Computed values

| compound | space group | theory | shear modulus [GPa] | Young's modulus [GPa] |
|---|---|---|---|---|
| LaScAu | P4/nmm | r²SCAN+rVV10 | 20 | 54 |
| Tb3Be2Ge4 | C2/m | r²SCAN | 61 | 150 |
| rhombohedral LuAuO2 | No. 166 | r²SCAN | 32 | 89 |
| orthorhombic Cu8Si | No. 63 | r²SCAN+rVV10 | 59 | 160 |
| orthorhombic CaTi2N3 | No. 71 | r²SCAN | 103 | 259 |
| monoclinic HfTi2N | No. 12 | r²SCAN | 93 | 233 |
| hexagonal ordered Sc1.5Ga0.5N | No. 194 | DFT-LDA | 101 | 245 |
| triclinic In2SnBr6 | No. 2 | r²SCAN+rVV10 | 5 | 13 |
| monoclinic Li7Pd5 | No. 12 | r²SCAN | 17 | 47 |
| tetragonal MnNi2 | No. 141 | r²SCAN | 85 | 220 |
| hexagonal HfMnNi6 | No. 194 | r²SCAN | 86 | 222 |
| cubic ordered Sn0.125Ge0.875 | No. 215 | r²SCAN | 48 | 116 |
| orthorhombic BaSc2S4 | No. 62 | r²SCAN | 41 | 104 |
| 1T-SnSeS | - | r²SCAN+rVV10 | 21 | 53 |
| monoclinic arsenic(III) telluride (As2Te3) | No. 14 | r²SCAN+rVV10 | 13 | 31 |
| rhombohedral Li5InSn | No. 160 | r²SCAN | 24 | 57 |
| monoclinic MnRuSb6 | No. 12 | r²SCAN | 48 | 118 |
| Y3Au4Al7 | Immm | r²SCAN | 53 | 136 |
| Mg6Zn7 | R-3m | r²SCAN | 32 | 83 |
| Mn2Ir | Cmcm | r²SCAN | 102 | 251 |
| trigonal Sc2CH2 | No. 164 | r²SCAN | 92 | 220 |
| rhombohedral Mn2TaSe6 | No. 148 | r²SCAN+rVV10 | 21 | 53 |
| orthorhombic Sr4Ga3Ge | No. 25 | r²SCAN+rVV10 | 23 | 56 |
| Nd6InSi2 | Immm | r²SCAN | 27 | 69 |
| orthorhombic Sr4Pt3Cu | No. 25 | r²SCAN+rVV10 | 25 | 65 |
| orthorhombic Sc4MgAg3 | No. 47 | r²SCAN | 34 | 88 |
| trigonal Ba2H2S | No. 164 | r²SCAN+rVV10 | 21 | 52 |
| tetragonal AcNbO4 | No. 88 | r²SCAN | 36 | 98 |
| KRuP | P4/nmm | r²SCAN+rVV10 | 15 | 36 |
| monoclinic Sr8MgMn15Sb16 | No. 8 | r²SCAN+rVV10 | 28 | 69 |
| Be5Te3Se2 | C2 | r²SCAN+rVV10 | 48 | 116 |
| monoclinic SrRuSi2 | No. 11 | r²SCAN+rVV10 | 60 | 152 |